Calculated properties

1. Nb2OsB2 (niobium osmium boride) (P4/mnc, #128), r2SCAN structure: r2SCAN with spin–orbit coupling + Boltzmann transport with a constant mean free path (remark: not checked against measurements) transverse ordinary magnetoresistance Δρ/ρ0 (three-axis mean, B × mean free path = 100 T·nm) 3.2 %, transverse ordinary magnetoresistance Δρ/ρ0 (three-axis mean, B × mean free path = 1000 T·nm) 86 %, longitudinal orbital MR ratio [ρ(B) − ρ(0)]/ρ(0) at Bℓ = 100 T nm, three-axis mean 1.4 %, longitudinal orbital MR ratio [ρ(B) − ρ(0)]/ρ(0) at Bℓ = 1000 T nm, three-axis mean 21 %
2. bare TiSi2(001) in the C54 phase, MoCl5 adsorbed on a full inhibitor layer of butanal (bound by butanal → C4H7O* + H*; 3.8 per nm²), 1.57 nm² cell, gas at 10 Pa: transition-state theory on optB88-vdW//r2SCAN+rVV10 (remark: not checked against measurements; the inhibitors move aside, over an unknown barrier; the slab has a lower form; with estimated vibrations) log10 of the equilibrium fractional coverage of the molecular (non-dissociated) precursor state at 400 °C, ignoring its reactions 0.0
3. added Ir atom in a-HfO2, charge +2, mean over cells' lowest sites: r²SCAN (remark: a learned potential made the glass) QB(Ir) 0.90 e, net magnetic moment (spin) 1 μ_B
4. ZrTi2H4 (Fd-3m), r2SCAN structure: PBEsol + Boltzmann transport with a constant mean free path (remark: not checked against measurements; its Fermi surface is small, so slight doping could change this greatly) transverse ordinary magnetoresistance Δρ/ρ0 (three-axis mean, B × mean free path = 100 T·nm) 12 %, transverse ordinary magnetoresistance Δρ/ρ0 (three-axis mean, B × mean free path = 1000 T·nm) 270 %, longitudinal orbital MR ratio [ρ(B) − ρ(0)]/ρ(0) at Bℓ = 100 T nm, three-axis mean 5.1 %, longitudinal orbital MR ratio [ρ(B) − ρ(0)]/ρ(0) at Bℓ = 1000 T nm, three-axis mean 49 %
5. the reaction Co(CO)2* → Co(CO)* + CO* on Co/Si-terminated CoSi2(110): harmonic transition-state theory on r2SCAN+rVV10//rev-vdW-DF2 (remark: the same calculation in rev-vdW-DF2 missed its lab check on barriers; no saddle was found on the path) lg(k_fwd/s⁻¹) at 200 °C 11.4, lg(k_fwd/s⁻¹) at 300 °C 11.8, lg(k_fwd/s⁻¹) at 400 °C 12.1, log10 of the site-normalized backward rate constant in s⁻¹ at unit coverages, 300 °C -1.5
6. lone lithium adatom on suspended monolayer graphene with a carbon monovacancy: RPBE on r2SCAN+rVV10 geometries (remark: not checked against measurements) through-plane migration barrier across the sheet from the landing site 2.74 eV
7. anatase TiO2 with 2 Al for Ti and 1 O vacancy in 12 formula units, one quasi-random cell, stress-free: HSE06 on r2SCAN+rVV10 geometries (remark: the same calculation in r2SCAN+rVV10 missed its lab check; these methods wrongly put other TiO2 phases below rutile) E − E_rutile -104.6 meV per formula unit
8. amorphous Si3N4 with 4.3×10¹⁴ cm⁻² NH2 and 4.3×10¹⁴ cm⁻² NH, reaction N-H* + Ru(tmm)(CO)3 → N-Ru(CO)3(tmm·H)* (Ru(tmm)(CO)3 = tricarbonyl(trimethylenemethane)ruthenium) at a full inhibitor layer of 1,2,4-triazole (bound by triazole + NH2* → C2H2N3* + NH3; 3.4 per nm²), less one molecule per cell,, 1.16 nm² cell, gas at 10 Pa: transition-state theory on ωB97M-V//r2SCAN+rVV10 (remark: not checked against measurements; its edge-sharing tetrahedra may be unusually reactive; one patch of a glass that a learned potential made; the product can fall back, so it assumes a further step that takes 1 s; the slab has a lower form; with estimated vibrations) common logarithm of the net per-site reaction rate in s⁻¹ at 150 °C, competition from other reactions ignored -15.1, common logarithm of the net per-site reaction rate in s⁻¹ at 250 °C, competition from other reactions ignored -14.7, common logarithm of the net per-site reaction rate in s⁻¹ at 350 °C, competition from other reactions ignored -14.5